| Formula | Space group | System | Theory | Tr(κph)/3 at T = 300 K from the phonon Boltzmann equation at the r2SCAN level, with one atomic species assigned a different mass [W/(m K)] | Largest eigenvalue of κ_lat (r2SCAN, phonon BTE, T = 300 K, one element's mass altered) [W/(m K)] | κ_lat along the lowest-conductivity axis (T = 300 K, BTE, r²SCAN, mass of one atomic species changed) [W/(m K)] | κL,max/κL,min at 300 K (r²SCAN, BTE, mass of one element modified) | κ_lat (avg., isotopically pure, 300 K, r2SCAN-BTE, mass of one element modified) [W/(m K)] | Mean phonon Γ/ω at 300 K (r2SCAN BTE, atomic mass of one species altered) [%] |
|---|---|---|---|---|---|---|---|---|---|
| Zn2Sn2SbP3 | C2, #5 | temperature: 300, mass of: Sb, mass: 31.0 | Boltzmann equation in r2SCAN+rVV10, with Sb's mass set to 31 | 27.75 | 29.21 | 26.04 | 1.12 | 31.04 | 0.41 |
| orthorhombic MgGeN2 | - | temperature: 300, mass of: Ge, mass: 28.1 | Boltzmann equation in r2SCAN+rVV10, with Ge's mass set to 28.1 | 78.85 | 80.37 | 77.92 | 1.03 | 85.23 | 0.35 |